Computed values

1. amorphous Ga-Zn oxide (Ga:Zn = 1:5), Zn atom (bonded to 4 O; 3.69 Å from the defect) at an O vacancy (charge 0; the missing O was bonded to 2 Ga and 1 Zn; nearest metals Ga at 1.5 Å, Ga at 1.5 Å, Zn at 2.1 Å, Zn at 3.0 Å and Zn at 3.4 Å): DFT-r2SCAN (remark: such values missed their lab check; a learned potential made the glass) C_Q(⁶⁷Zn) 26.1 MHz, electric field gradient asymmetry parameter 0.76
2. non-crystalline Ga-Zn oxide of metal composition Ga:Zn = 1:2, Zn atom (bonded to 5 O; 2.77 Å from the defect) at interstitial H (charge +1; as a hydroxyl; nearest metals Zn at 2.3 Å, Zn at 2.5 Å, Ga at 2.6 Å, Zn at 2.8 Å and Zn at 2.9 Å): LAK on r2SCAN geometries (remark: such values missed their lab check; a learned potential made the glass) C_Q(⁶⁷Zn) -24.9 MHz